Simulation summary

TASK on r2SCAN+rVV10 geometries predicts that γ-InSe (R3m) with 6.25 at.% of the Se sublattice occupied by N (1.1×10^21 cm^-3) (layered bulk, periodic neutral impurities, site with 3 In neighbors in the layer's upper half (z), cell held at the host r2SCAN+rVV10 lattice, point group 3m at the dopant, SOC neglected) (remark: not checked against measurements; another form is close in energy, and other methods may prefer it; its carriers are neither clearly free nor bound; the valence band edge is ill-defined) has a calculated mean energy of the minority-spin N p level in the gap relative to the VBM of 0.24 eV, a calculated bottom of the minority-spin N p level in the gap above the valence band edge of 0.09 eV, a calculated top of the minority-spin N p impurity band in the band gap, measured from the valence band maximum of 0.35 eV, an occupation of the N p level in the gap, minority spin of 0.0 % and a share on N of the minority-spin N p level in the gap of 43 %.